First-principles data

ZrSe₃ (zirconium triselenide) (space group #11), +2% uniaxial strain along [010], other dimensions held; PBE+D3(BJ); energy relative to the unstrained cell: 3.048 meV/atom; uniaxial stress, positive in tension: 2.361 GPa
cubic strontium titanium trioxide (space group #221), +1.6% uniaxial strain along [110]; LDA; energy relative to the unstrained cell: 2.838 meV/atom; uniaxial stress, positive in tension: 4.972 GPa
ordered Sn₀.₃Si₀.₇ (space group #160), +0.75% biaxial strain in the (0001) plane; MACE-MPA-0 (machine-learned potential); energy relative to the unstrained cell: 1.179 meV/atom; mean in-plane stress, positive in tension: 1.010 GPa
ordered Al₁.₇₅In₀.₂₅NP (space group #8), +3% biaxial strain in the (010) plane; PBE; energy relative to the unstrained cell: 20.42 meV/atom; mean in-plane stress, positive in tension: 6.841 GPa
antiperovskite Cr₃GaN, +2% biaxial strain in the (001) plane; PET-OMat-S (machine-learned potential); energy relative to the unstrained cell: 9.538 meV/atom; mean in-plane stress, positive in tension: 6.390 GPa
InNO₄ (space group #154), -3% uniaxial strain along [11-20], other dimensions held; SevenNet-0 (machine-learned potential); energy relative to the unstrained cell: 2.252 meV/atom; uniaxial stress, positive in tension: -2.456 GPa
Ta₃VO₁₀ (space group #6), +1.2% biaxial strain in the (001) plane; PET-OMat-S (machine-learned potential); energy relative to the unstrained cell: 2.774 meV/atom; mean in-plane stress, positive in tension: 2.622 GPa
CsRbClI (space group P4mm), -2.4% biaxial strain in the (001) plane; MACE-MPA-0 (machine-learned potential); energy relative to the unstrained cell: 4.321 meV/atom; mean in-plane stress, positive in tension: -0.623 GPa